DFT results

With HSE, we obtain for TbN (Fm-3m) a σ/τ at zero doping and T = 600 K of 0.0049 ×10¹⁸ per Ω m s and a σ/τ at zero doping and T = 900 K of 0.12 ×10¹⁸ per Ω m s. Calculations on Au3SbS3 (R3c) (at 300 K) with r²SCAN yield a cubic force at classical thermal amplitudes (% of harmonic) of 20, a percent of heat-carrying phonon scattering due to four-phonon processes of 28 and a wave-like tunneling share of κL in percent of 8. With r²SCAN+U, we obtain for Ba3CoO4 (C2/c) (remark: has imaginary modes; without LO-TO splitting) a highest phonon wavenumber at q = 0 (without LO–TO splitting) of 610 cm⁻¹. With r²SCAN + spin-orbit coupling, we obtain for electrons in BaCuGaF6 (C2) a max. power factor/τ (T = 300 K) of 3.4 ×10¹⁰ W/(m K² s), a max. power factor/τ (T = 600 K) of 9.6 ×10¹⁰ W/(m K² s) and a max. power factor/τ (T = 900 K) of 17 ×10¹⁰ W/(m K² s).